Relaxed structures from a DFT study of interstitial F in Al8SbAs7 (F-43m)

They can include metastable forms and reference structures, such as a clean host or a free molecule. Learned potentials proposed many of the starting structures, and made any amorphous part.

A periodic cell (Al32As28FSb4, charge -1), relaxed in HSE06 with forces of up to 0.10 eV/Å left:
65
Lattice="0 11.485 0 -11.485 0 0 0 0 11.485" pbc="T T T"
As -5.722 0.018 0.02
As -2.851 2.891 0.006
As -11.468 5.763 0.02
As -8.596 8.639 0.005
As -2.874 8.612 0.01
Sb -5.804 5.674 0.077
Al -4.263 1.441 1.444
Al -1.431 4.327 1.447
Al -10.047 7.231 1.44
Al -7.16 10.059 1.449
Al -9.988 1.501 1.502
Al -4.272 7.216 1.489
Al -1.49 9.998 1.504
Al -7.335 4.159 1.649
As -2.852 0.006 2.891
As -5.617 2.887 2.889
As -0.044 2.867 2.864
As -2.856 5.769 2.882
As -8.595 5.888 2.883
As -11.481 8.637 2.89
As -5.716 8.635 2.883
As -8.615 11.452 2.868
F -8.53 2.997 3.005
Al -9.804 4.122 4.126
Al -7.334 1.646 4.163
Al -1.429 1.446 4.327
Al -4.261 4.331 4.337
Al -7.153 7.231 4.339
Al -1.456 7.226 4.279
Al -4.247 10.02 4.28
Al -10.038 10.059 4.326
Sb -5.792 0.07 5.679
Sb -11.399 5.674 5.664
As -11.466 0.019 5.76
As -2.85 2.882 5.77
As -5.729 5.758 5.756
As -8.603 8.639 5.773
As -2.853 8.623 5.762
As -8.592 2.884 5.892
Al -10.047 1.437 7.229
Al -4.269 1.49 7.219
Al -7.148 4.338 7.233
Al -1.45 4.284 7.227
Al -9.997 7.209 7.211
Al -4.296 7.187 7.194
Al -7.202 10.03 7.235
Al -1.419 10.066 7.187
As -8.597 0.006 8.637
As -2.876 0.006 8.613
As -11.48 2.888 8.636
As -5.716 2.882 8.637
As -8.603 5.771 8.639
As -2.854 5.757 8.626
As -11.479 8.605 8.607
As -5.729 8.626 8.629
Al -1.492 1.503 9.996
Al -4.251 4.28 10.026
Al -7.205 7.231 10.033
Al -9.984 9.992 9.991
Al -7.161 1.446 10.063
Al -10.04 4.325 10.061
Al -1.422 7.184 10.067
Al -4.303 10.062 10.067
As -8.616 2.87 11.452
Sb 0 11.481 11.477

A periodic cell (Al32As28FSb4, charge -1), relaxed in DD-RSH-CAM with forces of up to 0.24 eV/Å left:
65
Lattice="0 11.485 0 -11.485 0 0 0 0 11.485" pbc="T T T"
Sb -11.479 0.001 0
As -5.726 0.02 0.017
As -2.851 2.89 0.002
As -11.467 5.761 0.017
As -8.595 8.639 0.002
As -2.876 8.61 0.011
Sb -5.817 5.665 0.09
Al -4.26 1.438 1.442
Al -1.434 4.33 1.447
Al -10.051 7.233 1.438
Al -7.158 10.057 1.45
Al -9.986 1.505 1.506
Al -4.278 7.208 1.483
Al -1.488 10 1.498
Al -7.34 4.156 1.658
As -2.851 0.002 2.892
As -5.614 2.886 2.887
As -0.046 2.869 2.865
As -2.854 5.775 2.885
As -8.596 5.893 2.883
As -5.711 8.634 2.884
As -0.001 8.637 2.892
As -8.613 11.453 2.871
F -8.528 3 3.009
Al -9.794 4.116 4.118
Al -7.338 1.654 4.16
Al -1.432 1.447 4.33
Al -4.26 4.333 4.338
Al -7.149 7.232 4.341
Al -1.447 7.218 4.29
Al -4.253 10.027 4.287
Al -10.039 10.057 4.328
Sb -11.382 5.659 5.647
Sb -5.805 0.078 5.665
As -11.466 0.02 5.761
As -2.85 2.886 5.777
As -5.728 5.756 5.76
As -8.602 8.639 5.777
As -2.852 8.623 5.758
As -8.594 2.884 5.894
Al -10.049 1.436 7.235
Al -4.276 1.481 7.21
Al -7.148 4.337 7.238
Al -1.441 4.296 7.218
Al -10.007 7.201 7.201
Al -4.295 7.189 7.194
Al -7.194 10.035 7.228
Al -1.42 10.064 7.186
As -8.595 0 8.636
As -2.877 0.009 8.611
As -5.705 2.884 8.637
As -0.002 2.892 8.635
As -8.604 5.779 8.637
As -2.856 5.753 8.623
As -11.476 8.603 8.605
As -5.732 8.625 8.63
Al -1.487 1.495 10
Al -4.257 4.29 10.037
Al -7.198 7.225 10.04
Al -9.991 9.994 9.995
Al -7.161 1.449 10.057
Al -10.039 4.324 10.057
Al -1.425 7.183 10.065
Al -4.303 10.062 10.066
As -8.615 2.872 11.454
